Simulation summary

With the study of adsorption in BEEF-vdW (on RPBE's structures), we obtain for ordered Ta0.5Nb0.5Si2(11-22) surface (P6_222, No. 180) a spread of the adsorption energy of H over BEEF-vdW's ensemble of 0.12 eV.
Calculations on Co2Fe8Si (C2/m, No. 12) with DFT-r2SCAN yield a density of 7.80 g/cm³, an energy above competing phases of 53 meV/atom, a cohesive energy of 4.80 eV/atom and a states at Fermi level of 0.46 per eV per atom.
With G₀W₀@r²SCAN, with the vacuum from r²SCAN, we obtain for C5N18Na2Th8(0001) surface (R-3m, No. 166) an ionisation energy by G0W0 at the most stable face of 2.62 eV and an electron affinity by G0W0 of -0.43 eV.
With the study of a defect in HSE06 (on r²SCAN+rVV10's structures), we obtain for a H interstitial defect in AlNaO2 (Pnma, No. 62) an interstitial hydrogen's donor level below the conduction-band bottom, by HSE06 of 1.15 eV, a defect's acceptor level by HSE06, above the valence-band top of 4.25 eV and a defect's deepest level by HSE06, from the nearer band edge of 1.15 eV.
Calculations on Al7B12Cd3 (P3m1, No. 156) with DFT-r2SCAN yield a formation energy of -0.02 eV/atom.
Calculations on the (310) surface of Fe2Pd5Pt2 (C2/m) with DFT-r2SCAN yield a surface energy of 1.66 J/m2.
Calculations on Ac2KSbTe2 (P-3m1, No. 164) with the study of doping limits (r²SCAN+rVV10, against HSE06's band edges) yield a p-type doping limit above the valence-band top of 0.59 eV and a n-type doping limit below the conduction-band bottom of -0.59 eV.
With DFT-HSE06, we obtain for Mg2MnN2 (C2/m) a calculated least direct gap of 0.40 eV.
Calculations on Ac3Ge13Os4(1 1 6) surface (I-4m2, No. 119) with DFT-r2SCAN yield a surface energy of 0.99 J/m2.
With the study of adsorption in BEEF-vdW (on RPBE's structures), we obtain for MgPt3(1 1 1) surface (Pm-3m, No. 221) a spread of the adsorption energy of H over BEEF-vdW's ensemble of 0.11 eV.
Calculations on O32PtSn7Sr16 (P2/m, No. 10) with r²SCANh yield a formation energy of -2.57 eV/atom.
With DFT-r2SCAN, we obtain for C3OSc8 (P-3m1, No. 164) (spin polarization neglected) a volume of 17.3 Å³/atom.
Calculations on BaN2Ta(0 0 1) surface (P4/nmm, No. 129) with RPBE yield an adsorption energy of N by RPBE of 0.38 eV.
Calculations on CdO8PbV2 (C2/m, No. 12) (element: O) with r²SCAN+U yield an energy of a vacancy of O in a face of 0.16 eV.
With DFT-r2SCAN, we obtain for CoPt2Sn3(10-10) surface (P6_3/mmc, No. 194) a work function of 4.37 eV.
Calculations on La6Cu7ScO14 (R-3) with r²SCANh yield a volume of 17.2 Å³/atom.
Experimentally, AlTaO4 (alumotantite, Pbcn) has a density of 7.47 g/cm³. With DFT-r2SCAN, we obtain for AlTaO4 (I41md) a density of 7.30 g/cm³, an energy above competing phases of 42 meV/atom and a cohesive energy of 6.96 eV/atom.
With DFT-HSE06, we obtain for O6Sr2TaTl (P2_1/c, No. 14) a calculated band gap of 3.75 eV.
With DFT-r2SCAN, we obtain for BC2N(3 1 0) surface (Cm, No. 8) a surface energy of 1.16 J/m2.
Calculations on Ni2PtIrO8 (Cmmm) with DFT-r2SCAN yield a calculated band gap of 0.00 eV.
Calculations on ErLaO3 (P3m1, No. 156) with DFT-r2SCAN yield a formation energy of -3.75 eV/atom.
With derived from HSE06, and from the study of self-trapping (r²SCAN+rVV10, with the carrier's self-interaction removed), we obtain for O3RbSb (R-3, No. 148) a calculated band gap less the depth of the self-trapped hole's level of 1.71 eV.
Calculations on Ga3KPt4 (P4/mmm, No. 123) with r²SCAN+rVV10 yield an energy above competing phases of 91 meV/atom and a states at Fermi level of 0.36 per eV per atom.
Calculations on LiAgGeF6 (P-31c) with DFT-HSE06 yield a formation energy of -2.43 eV/atom.
With DFT-r2SCAN, we obtain for Co2MoN3 (Imm2, No. 44) a formation energy of -0.14 eV/atom.
With r²SCAN+rVV10, we obtain for BeSnP2 (P-3m1) a density of 3.84 g/cm³, an energy above competing phases of 269 meV/atom, a cohesive energy of 3.64 eV/atom and a states at Fermi level of 0.14 per eV per atom.
Calculations on TlCu31O48 (R3) with r²SCAN+U yield a net magnetic moment of 0.03 μB/atom.
With DFT-r2SCAN, we obtain for KO3Zr4 (R-3m, No. 166) a formation energy of -2.07 eV/atom.
Calculations on As4SiSnZn2 (I-42m, No. 121) with DFT-HSE06 yield a calculated band gap of 0.78 eV.
Calculations on Li2S12W5 (P2, No. 3) with r²SCAN+rVV10 yield a bulk modulus of 34 GPa.
With DFT-HSE06, we obtain for As6In2Sr9Te3 (C2/m, No. 12) a calculated least direct gap of 1.42 eV and a calculated band gap with spin-orbit coupling of 1.31 eV.
Calculations on NaNbSSe (P6_3mc, No. 186) with the study of doping limits (r²SCAN+rVV10, against HSE06's band edges) yield a p-type doping limit above the valence-band top of -2.81 eV and a n-type doping limit below the conduction-band bottom of 0.59 eV.